DFT results

At the PBEsol level, the (0 0 1) face of TiMnO4 (titanium manganese oxide) (No. 13) (9.7 Å film) (remark: not the ground state) shows a calculated band gap of 0.49 eV.
At the PBEsol+DMFT level, γ′-Ni3Al(3 1 1) (No. 221) (4.2 Å film) shows a calculated band gap of 0.00 eV. In experiments on bulk Ni3Al (Cu3Au type, Pm-3m), the band gap is 0 eV (a metal, no gap).